compound, space group, system, theory, remark, mean electron mass [m_e]
orthorhombic ordered Mg0.6Hg0.4Se0.4Te0.6, Imm2, -, vdW-DF-C09, -, 0.12
rhombohedral ordered Mg0.375Cd0.625S, R3m, -, DFT-PBEsol, -, 0.17
tetragonal Ba2MgF6, I4/mmm, -, DFT-PBEsol, -, 0.65
RbNbCl6, C2/m, on the lattice of RbVCl6, DFT-HSE06, -, 1.71
triclinic HfTe2I2, P-1, -, rev-vdW-DF2, doubtful, 0.75
orthorhombic carbon ditelluride, Pbcn, "+1.6% biaxial strain in the (001) plane, other dimensions held", HSEsol, doubtful, 0.77
monoclinic C12H8O2S, C2/c, at 1 GPa, rVV10, -, 3.17
orthorhombic CuHS, Aem2, -, r²SCAN+D3(BJ), -, 0.25